gas-phase ligand-exchange reaction VCl<sub>4</sub> + SiH<sub>2</sub>I<sub>2</sub> → VCl<sub>3</sub>I + SiH<sub>2</sub>ClI by transition-state theory with Eckart tunneling on r²SCAN-D4//ωB97X-D3(BJ) (remark: not checked against measurements) → log₁₀[k<sub>∞</sub>(100 °C)/(cm³ molec⁻¹ s⁻¹)] -27.7, log₁₀[k<sub>∞</sub>(200 °C)/(cm³ molec⁻¹ s⁻¹)] -25.0, log₁₀[k<sub>∞</sub>(300 °C)/(cm³ molec⁻¹ s⁻¹)] -23.2, log₁₀[k<sub>∞</sub>(400 °C)/(cm³ molec⁻¹ s⁻¹)] -21.9
vapor-phase exchange reaction of SiH(CH<sub>3</sub>)<sub>2</sub>(N(CH<sub>3</sub>)<sub>2</sub>) with SiH<sub>4</sub> producing SiH<sub>2</sub>(CH<sub>3</sub>)(N(CH<sub>3</sub>)<sub>2</sub>) and SiH<sub>3</sub>CH<sub>3</sub> by transition-state theory with Eckart tunneling on PBE0-D3(BJ)//ωB97X-D3(BJ) (remark: not checked against measurements) → log₁₀[k<sub>∞</sub>(100 °C)/(cm³ molec⁻¹ s⁻¹)] -48.7, log₁₀[k<sub>∞</sub>(200 °C)/(cm³ molec⁻¹ s⁻¹)] -41.5, log₁₀[k<sub>∞</sub>(300 °C)/(cm³ molec⁻¹ s⁻¹)] -36.8, log₁₀[k<sub>∞</sub>(400 °C)/(cm³ molec⁻¹ s⁻¹)] -33.4
gas-phase ligand-exchange reaction SiHCl(CH<sub>2</sub>CH<sub>3</sub>)<sub>2</sub> + Zn(C<sub>2</sub>H<sub>5</sub>)<sub>2</sub> → SiH(CH<sub>2</sub>CH<sub>3</sub>)<sub>3</sub> + Zn(C<sub>2</sub>H<sub>5</sub>)Cl by transition-state theory with Eckart tunneling on PBE0-D3(BJ)//ωB97X-D3(BJ) (remark: not checked against measurements) → log₁₀[k<sub>∞</sub>(100 °C)/(cm³ molec⁻¹ s⁻¹)] -30.1, log₁₀[k<sub>∞</sub>(200 °C)/(cm³ molec⁻¹ s⁻¹)] -27.3, log₁₀[k<sub>∞</sub>(300 °C)/(cm³ molec⁻¹ s⁻¹)] -25.4, log₁₀[k<sub>∞</sub>(400 °C)/(cm³ molec⁻¹ s⁻¹)] -24.0
gas-phase proton-transfer reaction Ga(C<sub>2</sub>H<sub>5</sub>)(OH)<sub>2</sub> + H<sub>2</sub>O → Ga(OH)<sub>3</sub> + C<sub>2</sub>H<sub>6</sub> by transition-state theory with Eckart tunneling on CCSD(T)//ωB97X-D3(BJ) (remark: the same calculation in ωB97M-V missed its lab check on rates; its basis overbinds saddles with such heavy atoms, so the barrier is probably too low) → log₁₀[k<sub>∞</sub>(100 °C)/(cm³ molec⁻¹ s⁻¹)] -23.4, log₁₀[k<sub>∞</sub>(200 °C)/(cm³ molec⁻¹ s⁻¹)] -21.4, log₁₀[k<sub>∞</sub>(300 °C)/(cm³ molec⁻¹ s⁻¹)] -20.0, log₁₀[k<sub>∞</sub>(400 °C)/(cm³ molec⁻¹ s⁻¹)] -18.9
Zn(CH<sub>2</sub>)(CH<sub>3</sub>) + HCl abstraction channel of the gas-phase Cl + Zn(CH<sub>3</sub>)<sub>2</sub> reaction by transition-state theory with Eckart tunneling on PW6B95-D3(BJ)//ωB97X-D3(BJ) (remark: overstated, as the saddle lies below the reactants; the pair may be trapped as a complex) → log₁₀[k<sub>∞</sub>(100 °C)/(cm³ molec⁻¹ s⁻¹)] -9.4, log₁₀[k<sub>∞</sub>(200 °C)/(cm³ molec⁻¹ s⁻¹)] -9.3, log₁₀[k<sub>∞</sub>(300 °C)/(cm³ molec⁻¹ s⁻¹)] -9.3, log₁₀[k<sub>∞</sub>(400 °C)/(cm³ molec⁻¹ s⁻¹)] -9.3
gas-phase reaction (MeCp)PtMe3 + CH<sub>3</sub>SH → Pt(CH<sub>3</sub>S)(CH<sub>3</sub>)<sub>3</sub> + MeCpH, MeCpH: 1-methylcyclopentadiene by transition-state theory with Eckart tunneling on r²SCAN-D4//ωB97X-D3(BJ) (remark: the same calculation in ωB97M-V missed its lab check on rates; part of the path wasn't followed, so the barrier may be higher) → log₁₀[k<sub>∞</sub>(100 °C)/(cm³ molec⁻¹ s⁻¹)] -17.6, log₁₀[k<sub>∞</sub>(200 °C)/(cm³ molec⁻¹ s⁻¹)] -16.7, log₁₀[k<sub>∞</sub>(300 °C)/(cm³ molec⁻¹ s⁻¹)] -16.4, log₁₀[k<sub>∞</sub>(400 °C)/(cm³ molec⁻¹ s⁻¹)] -16.1
gas-phase abstraction Ru(CH2CHCH2)2(cod) + OH → Ru(cyclo[CH2CH2CHCHCH2CHCHCH])(CH2CHCH2)2 + H2O, cod: 1,5-cyclooctadiene by transition-state theory with Eckart tunneling on PW6B95-D3(BJ)//ωB97X-D3(BJ) (remark: not checked against measurements; overstated, as the saddle lies below the reactants) → log₁₀[k<sub>∞</sub>(100 °C)/(cm³ molec⁻¹ s⁻¹)] -10.4, log₁₀[k<sub>∞</sub>(200 °C)/(cm³ molec⁻¹ s⁻¹)] -10.9, log₁₀[k<sub>∞</sub>(300 °C)/(cm³ molec⁻¹ s⁻¹)] -11.1, log₁₀[k<sub>∞</sub>(400 °C)/(cm³ molec⁻¹ s⁻¹)] -11.3
oxidative addition Ru(C<sub>6</sub>H<sub>6</sub>)(g) + HF(g) → RuH(C<sub>6</sub>H<sub>6</sub>)F(g) by transition-state theory with Eckart tunneling on PW6B95-D3(BJ)//ωB97X-D3(BJ) (ωB97X-V for some structures) (remark: the same calculation in ωB97M-V missed its lab check on rates; needs a change of spin, so may be far slower; may be far slower at low pressure; a path in another spin may be far faster) → log₁₀ k<sub>∞</sub> at 100 °C (triplet PES, k<sub>∞</sub> in cm³ molec⁻¹ s⁻¹) -15.8, log₁₀ k<sub>∞</sub> at 200 °C (triplet PES, k<sub>∞</sub> in cm³ molec⁻¹ s⁻¹) -14.8, log₁₀ k<sub>∞</sub> at 300 °C (triplet PES, k<sub>∞</sub> in cm³ molec⁻¹ s⁻¹) -14.1, log₁₀ k<sub>∞</sub> at 400 °C (triplet PES, k<sub>∞</sub> in cm³ molec⁻¹ s⁻¹) -13.6
gas-phase ligand-exchange reaction BHCl<sub>2</sub> + SiH<sub>4</sub> → BH<sub>2</sub>Cl + SiH<sub>3</sub>Cl by transition-state theory with Eckart tunneling on r²SCAN-D4//ωB97X-D3(BJ) (remark: not checked against measurements) → log₁₀[k<sub>∞</sub>(100 °C)/(cm³ molec⁻¹ s⁻¹)] -24.5, log₁₀[k<sub>∞</sub>(200 °C)/(cm³ molec⁻¹ s⁻¹)] -22.1, log₁₀[k<sub>∞</sub>(300 °C)/(cm³ molec⁻¹ s⁻¹)] -20.5, log₁₀[k<sub>∞</sub>(400 °C)/(cm³ molec⁻¹ s⁻¹)] -19.3
gas-phase oxidative addition Pt(CH3)2(cod) + CH3CH2I → Pt(C2H5)(CH3)2(cod)I, cod: 1,5-cyclooctadiene by transition-state theory with Eckart tunneling on ωB97M-V//ωB97X-D3(BJ) (remark: this method missed its lab check on rates; may be far slower at low pressure; backside and radical paths weren't searched) → log₁₀[k<sub>∞</sub>(100 °C)/(cm³ molec⁻¹ s⁻¹)] -37.0, log₁₀[k<sub>∞</sub>(200 °C)/(cm³ molec⁻¹ s⁻¹)] -32.4, log₁₀[k<sub>∞</sub>(300 °C)/(cm³ molec⁻¹ s⁻¹)] -29.4, log₁₀[k<sub>∞</sub>(400 °C)/(cm³ molec⁻¹ s⁻¹)] -27.2
gas-phase protolysis Ru(CH3)Cp(CO)2 + HI → Ru(CH3)I(CO)2 + CpH by transition-state theory with Eckart tunneling on PW6B95-D3(BJ)//ωB97X-D3(BJ) (remark: the same calculation in ωB97M-V missed its lab check on rates) → log₁₀[k<sub>∞</sub>(100 °C)/(cm³ molec⁻¹ s⁻¹)] -28.9, log₁₀[k<sub>∞</sub>(200 °C)/(cm³ molec⁻¹ s⁻¹)] -25.7, log₁₀[k<sub>∞</sub>(300 °C)/(cm³ molec⁻¹ s⁻¹)] -23.6, log₁₀[k<sub>∞</sub>(400 °C)/(cm³ molec⁻¹ s⁻¹)] -22.1
the gas-phase ligand exchange Ru(CH3)2Cl2 + Al(CH3)3 → Ru(CH3)3Cl + Al(CH3)2Cl by transition-state theory with Eckart tunneling on PBE0-D3(BJ)//ωB97X-D3(BJ) (remark: not checked against measurements; in ωB97M-V at 300 °C it's limited by collisions, so only an upper bound; needs a change of spin, so may be far slower; overstated, as the saddle lies below the reactants) → log₁₀ k<sub>∞</sub> at 100 °C (triplet PES, k<sub>∞</sub> in cm³ molec⁻¹ s⁻¹) -9.5, log₁₀ k<sub>∞</sub> at 200 °C (triplet PES, k<sub>∞</sub> in cm³ molec⁻¹ s⁻¹) -9.5, log₁₀ k<sub>∞</sub> at 300 °C (triplet PES, k<sub>∞</sub> in cm³ molec⁻¹ s⁻¹) -9.5, log₁₀ k<sub>∞</sub> at 400 °C (triplet PES, k<sub>∞</sub> in cm³ molec⁻¹ s⁻¹) -9.9
gas-phase proton-transfer reaction Zr(CH<sub>3</sub>O)Cl<sub>3</sub> + CH<sub>3</sub>OH → Zr(CH<sub>3</sub>O)<sub>2</sub>Cl<sub>2</sub> + HCl by transition-state theory with Eckart tunneling on r²SCAN-D4//ωB97X-D3(BJ) (remark: the same calculation in ωB97M-V missed its lab check on rates) → log₁₀[k<sub>∞</sub>(100 °C)/(cm³ molec⁻¹ s⁻¹)] -14.1, log₁₀[k<sub>∞</sub>(200 °C)/(cm³ molec⁻¹ s⁻¹)] -14.1, log₁₀[k<sub>∞</sub>(300 °C)/(cm³ molec⁻¹ s⁻¹)] -14.1, log₁₀[k<sub>∞</sub>(400 °C)/(cm³ molec⁻¹ s⁻¹)] -14.0
the gas-phase protolysis Cu(acac)2 + HN(CH3)2 → Cu(N(CH3)2)(acac) + Hacac, Hacac: acetylacetone (enol), acac: acetylacetonate by transition-state theory with Eckart tunneling on r²SCAN-D4//ωB97X-D3(BJ) (remark: the same calculation in ωB97M-V missed its lab check on rates) → log₁₀[k<sub>∞</sub>(100 °C)/(cm³ molec⁻¹ s⁻¹)] -22.5, log₁₀[k<sub>∞</sub>(200 °C)/(cm³ molec⁻¹ s⁻¹)] -20.7, log₁₀[k<sub>∞</sub>(300 °C)/(cm³ molec⁻¹ s⁻¹)] -19.5, log₁₀[k<sub>∞</sub>(400 °C)/(cm³ molec⁻¹ s⁻¹)] -18.6
gas-phase ligand-exchange reaction Ta(C<sub>2</sub>H<sub>5</sub>)(CH<sub>3</sub>)<sub>3</sub>Cl + Zn(C<sub>2</sub>H<sub>5</sub>)<sub>2</sub> → Ta(C<sub>2</sub>H<sub>5</sub>)<sub>2</sub>(CH<sub>3</sub>)<sub>3</sub> + Zn(C<sub>2</sub>H<sub>5</sub>)Cl by transition-state theory with Eckart tunneling on ωB97M-V//ωB97X-D3(BJ) (remark: not checked against measurements) → log₁₀[k<sub>∞</sub>(100 °C)/(cm³ molec⁻¹ s⁻¹)] -22.2, log₁₀[k<sub>∞</sub>(200 °C)/(cm³ molec⁻¹ s⁻¹)] -21.4, log₁₀[k<sub>∞</sub>(300 °C)/(cm³ molec⁻¹ s⁻¹)] -20.9, log₁₀[k<sub>∞</sub>(400 °C)/(cm³ molec⁻¹ s⁻¹)] -20.4
the gas-phase insertion Pt(CH3)2(CO)2 + SiF2 → Pt(SiF2CH3)(CH3)(CO)2 by transition-state theory with Eckart tunneling on CCSD(T)//ωB97X-D3(BJ) (remark: the same calculation in ωB97M-V missed its lab check on rates; may be far slower at low pressure; its basis overbinds saddles with such heavy atoms, so the barrier is probably too low) → log₁₀[k<sub>∞</sub>(100 °C)/(cm³ molec⁻¹ s⁻¹)] -16.6, log₁₀[k<sub>∞</sub>(200 °C)/(cm³ molec⁻¹ s⁻¹)] -16.3, log₁₀[k<sub>∞</sub>(300 °C)/(cm³ molec⁻¹ s⁻¹)] -16.0, log₁₀[k<sub>∞</sub>(400 °C)/(cm³ molec⁻¹ s⁻¹)] -15.8
gas-phase protolysis of the iridium precursor Ir(acac)(cod) by H<sub>2</sub>O<sub>2</sub> to give Ir(OOH)(cod) + Hacac (enol), Hacac: acetylacetone (enol), acac: acetylacetonate, cod: 1,5-cyclooctadiene by transition-state theory with Eckart tunneling on ωB97M-V//ωB97X-D3(BJ) (remark: this method missed its lab check on rates; in ωB97M-V at 300 °C it's limited by the products' separation, so only an upper bound; a species has a lower, rearranged form; a species is a high-lying singlet, not what would really form) → log₁₀[k<sub>∞</sub>(100 °C)/(cm³ molec⁻¹ s⁻¹)] -23.8, log₁₀[k<sub>∞</sub>(200 °C)/(cm³ molec⁻¹ s⁻¹)] -20.4, log₁₀[k<sub>∞</sub>(300 °C)/(cm³ molec⁻¹ s⁻¹)] -18.5, log₁₀[k<sub>∞</sub>(400 °C)/(cm³ molec⁻¹ s⁻¹)] -17.6
gas-phase ligand-exchange reaction SiH<sub>2</sub>F<sub>2</sub> + BH<sub>3</sub> → SiH<sub>3</sub>F + BH<sub>2</sub>F by transition-state theory with Eckart tunneling on CCSD(T)//ωB97X-D3(BJ) (remark: not checked against measurements) → log₁₀[k<sub>∞</sub>(100 °C)/(cm³ molec⁻¹ s⁻¹)] -21.8, log₁₀[k<sub>∞</sub>(200 °C)/(cm³ molec⁻¹ s⁻¹)] -20.0, log₁₀[k<sub>∞</sub>(300 °C)/(cm³ molec⁻¹ s⁻¹)] -18.8, log₁₀[k<sub>∞</sub>(400 °C)/(cm³ molec⁻¹ s⁻¹)] -17.9
gas-phase protolysis Mo(CH2CHCH2)Cp(CO)2 + HBr → MoCpBr(CO)2 + CH3CHCH2 by transition-state theory with Eckart tunneling on ωB97M-V//ωB97X-D3(BJ) (remark: this method missed its lab check on rates) → log₁₀[k<sub>∞</sub>(100 °C)/(cm³ molec⁻¹ s⁻¹)] -21.9, log₁₀[k<sub>∞</sub>(200 °C)/(cm³ molec⁻¹ s⁻¹)] -20.2, log₁₀[k<sub>∞</sub>(300 °C)/(cm³ molec⁻¹ s⁻¹)] -19.0, log₁₀[k<sub>∞</sub>(400 °C)/(cm³ molec⁻¹ s⁻¹)] -18.1
vapor-phase exchange reaction [Rh(hfac)(CO)<sub>2</sub>] + Al(CH<sub>3</sub>)<sub>2</sub>Cl → RhCl(CO)<sub>2</sub> + [Al(hfac)(CH<sub>3</sub>)<sub>2</sub>], hfac: hexafluoroacetylacetonate by transition-state theory with Eckart tunneling on PBE0-D3(BJ)//ωB97X-D3(BJ) (remark: not checked against measurements; overstated, as the saddle lies below the reactants) → log₁₀[k<sub>∞</sub>(100 °C)/(cm³ molec⁻¹ s⁻¹)] -10.8, log₁₀[k<sub>∞</sub>(200 °C)/(cm³ molec⁻¹ s⁻¹)] -11.9, log₁₀[k<sub>∞</sub>(300 °C)/(cm³ molec⁻¹ s⁻¹)] -12.6, log₁₀[k<sub>∞</sub>(400 °C)/(cm³ molec⁻¹ s⁻¹)] -13.0
gas-phase H₂S activation by PtCl₂(CO)₂ through oxidative addition to yield PtH(SH)Cl₂(CO)₂ by transition-state theory with Eckart tunneling on PW6B95-D3(BJ)//ωB97X-D3(BJ) (remark: the same calculation in ωB97M-V missed its lab check on rates; may be far slower at low pressure) → log₁₀[k<sub>∞</sub>(100 °C)/(cm³ molec⁻¹ s⁻¹)] -35.9, log₁₀[k<sub>∞</sub>(200 °C)/(cm³ molec⁻¹ s⁻¹)] -31.1, log₁₀[k<sub>∞</sub>(300 °C)/(cm³ molec⁻¹ s⁻¹)] -28.0, log₁₀[k<sub>∞</sub>(400 °C)/(cm³ molec⁻¹ s⁻¹)] -25.7
gas-phase protolysis SiH(N(CH3)2)(OH)2 + H2O → Si(N(CH3)2)(OH)3 + H2 by transition-state theory with Eckart tunneling on r²SCAN-D4//ωB97X-D3(BJ) (remark: the same calculation in ωB97M-V missed its lab check on rates) → log₁₀[k<sub>∞</sub>(100 °C)/(cm³ molec⁻¹ s⁻¹)] -29.6, log₁₀[k<sub>∞</sub>(200 °C)/(cm³ molec⁻¹ s⁻¹)] -26.5, log₁₀[k<sub>∞</sub>(300 °C)/(cm³ molec⁻¹ s⁻¹)] -24.4, log₁₀[k<sub>∞</sub>(400 °C)/(cm³ molec⁻¹ s⁻¹)] -22.9
gas-phase proton-transfer reaction Sn(CH<sub>3</sub>)<sub>3</sub>Cl + HCl → Sn(CH<sub>3</sub>)<sub>2</sub>Cl<sub>2</sub> + CH<sub>4</sub> by transition-state theory with Eckart tunneling on PBE0-D3(BJ)//ωB97X-D3(BJ) (remark: the same calculation in ωB97M-V missed its lab check on rates) → log₁₀[k<sub>∞</sub>(100 °C)/(cm³ molec⁻¹ s⁻¹)] -22.9, log₁₀[k<sub>∞</sub>(200 °C)/(cm³ molec⁻¹ s⁻¹)] -20.9, log₁₀[k<sub>∞</sub>(300 °C)/(cm³ molec⁻¹ s⁻¹)] -19.6, log₁₀[k<sub>∞</sub>(400 °C)/(cm³ molec⁻¹ s⁻¹)] -18.6
the gas-phase ligand exchange GeCl4 + Ga(CH3)3 → GeCl3CH3 + Ga(CH3)2Cl by transition-state theory with Eckart tunneling on r²SCAN-D4//ωB97X-D3(BJ) (remark: not checked against measurements) → log₁₀[k<sub>∞</sub>(100 °C)/(cm³ molec⁻¹ s⁻¹)] -25.1, log₁₀[k<sub>∞</sub>(200 °C)/(cm³ molec⁻¹ s⁻¹)] -22.9, log₁₀[k<sub>∞</sub>(300 °C)/(cm³ molec⁻¹ s⁻¹)] -21.5, log₁₀[k<sub>∞</sub>(400 °C)/(cm³ molec⁻¹ s⁻¹)] -20.5